Simulation summary

HSE06 predicts that Zn<sub>2</sub>HgMg<sub>2</sub>S<sub>5</sub> in R3m has a ΔE<sub>f</sub> of -1.05 eV per atom. r2SCAN gives GaZnHf<sub>4</sub> in I422 a ΔE<sub>f</sub> of -0.29 eV per atom. r2SCAN predicts that B5AlAs2Sb4 in P3m1 has a ΔE<sub>f</sub> of 0.27 eV per atom. r2SCAN gives ZnAsS in Pmn2<sub>1</sub> a ΔE<sub>f</sub> of -0.25 eV per atom. r²SCAN+SOC predicts that Zn<sub>2</sub>HgCd<sub>3</sub>Te<sub>6</sub> in Cm has a ΔE<sub>f</sub> of -0.49 eV per atom. r2SCAN gives ZrAlC2 in P4/mmm a ΔE<sub>f</sub> of -0.10 eV per atom. LDA predicts that Ir2In3 in P-3m1 has a ΔE<sub>f</sub> of -0.15 eV per atom. LDA gives BiSbNb<sub>2</sub>O<sub>8</sub> in Cm a ΔE<sub>f</sub> of -2.53 eV per atom. MACE-MPA-0 (machine-learned potential) predicts that CdSc3C in Pm-3m has a ΔE<sub>f</sub> of -0.50 eV per atom. revTPSS gives Al<sub>2</sub>SrS<sub>4</sub> in I422 a ΔE<sub>f</sub> of -1.51 eV per atom. r2SCAN gives ZnAu<sub>4</sub>Hf in Cmmm a ΔE<sub>f</sub> of -0.42 eV per atom. Experimentally, ZnAu (Pm-3m) has a formation enthalpy of -46.1 kJ/mol (298 K). LDA gives ZnAu in Pnma (remark: doubtful: it includes the strain energy of another functional's geometry) a ΔE<sub>f</sub> of -0.17 eV per atom.